hafnium oxide, Hf knock-on, m-phase baddeleyite, axes a < b < c, monoclinic angle 99°, bound to 7 O, 192-atom cell, 0 K, struck atom sent about 3° off [001], 31° away from pointing at a bonded neighbour, with an impact parameter of 1.1 Å relative to the O atom 1.8 Å in front; r²SCAN molecular dynamics; max. KE of any other atom (E_PKA = 11.9 eV): 1.0 eV; max. KE of any other atom (E_PKA = 14.3 eV): 1.1 eV; max. KE of any other atom (E_PKA = 17.2 eV): 1.3 eV; max. KE of any other atom (E_PKA = 20.6 eV): 1.7 eV; max. KE of any other atom (E_PKA = 24.8 eV): 2.1 eV; max. KE of any other atom (E_PKA = 29.7 eV): 2.6 eV
slab of AlN(10-10) with one OH adsorbed at each top-layer Al site and one H at each top-layer N site, etch step *Al + *NH2 + HCl(g) → *Al-Cl + NH3(g) (HCl turning NH2 into NH3; once the site has reacted with 1 HCl), simulation box with 0.93 nm² in-plane area; RPBE//r²SCAN+rVV10 (remark: not checked against measurements; the surface is metastable, as it has a lower form); E_ads of the reactant (negative if bound): -0.01 eV
iron disilicide (space group P4/mmm, no. 123), random vacancies on the Si sublattice, defect site fraction 6.2/100 overall, 9% on Si sites, FM initial guess, static ions, mean over x, y and z; PBEsol + Kubo-Greenwood (remark: may be somewhat high, as the method gives the perfect crystal a resistivity too; the host has few or slow carriers, so it may be off severalfold; not fully relaxed); residual electrical resistivity of the up-spin subband alone (initial moments taken as spin up): 280 μΩ cm; residual electrical resistivity of the down-spin subband alone (initial moments taken as spin up): 310 μΩ cm
Nb(CH3)3Cl2 + OH → Nb(CH2)(CH3)2Cl2 + H2O (abstraction, gas phase); ωB97M-V//ωB97X-D3(BJ) (remark: this method missed its lab check on activation energies); enthalpic barrier at 298 K from infinitely separated reactants along the doublet reaction path: -4.8 kJ mol⁻¹
β-Si3N4(10-10) surface with 4.5 NH2 groups and 4.5 NH groups per nm², etch step (*N)3SiF + HF(g) → (*N)2SiF2 + *NH (HF breaking the Si-N back bond, with a neighbouring group of the surface as the proton's relay), simulation box with 1.32 nm² in-plane area; r²SCAN+rVV10; ΔZPE‡ (relative to the adsorbed state): -0.06 eV; zero-point energy correction to the TS energy with respect to the isolated reactants: -0.01 eV; vibrational zero-point correction to ΔE_ads of the unreacted molecule: 0.06 eV; zero-point energy correction to the reaction energy relative to the separated reactants: 0.12 eV
amorphous In-Ga-Zn oxide (In:Ga:Zn = 1:4:1), O atom (bonded to 1 In, 1 Ga and 2 Zn at 1.91 to 2.11 Å), defect-free, quenched sample 7; r²SCAN with semicore states (remark: such values missed their lab check; a learned potential made the glass); oxygen-17 quadrupolar coupling C_Q: -1.93 MHz
adsorbate-free Rh(111), reaction Et* → CH2=CH2* + H* (ligand's decomposition on a metal; following C2H6 → Et* + H), slab model with a 0.99 nm² lateral cell; r²SCAN+rVV10 (remark: r2SCAN+rVV10's magnetism here may be an artefact); forward activation energy: 0.38 eV; activation energy of the reverse reaction: 0.67 eV
S at the Σ5 symmetric tilt grain boundary on the (210) plane with [001] tilt axis in fcc Au, Au substitutional site, 0.9 Å off the boundary plane, 1 solute/0.76 nm²; DFT-r2SCAN (remark: this method missed its lab check); impurity segregation energy with respect to the substitutional position in bulk Au (negative = attractive): -0.66 eV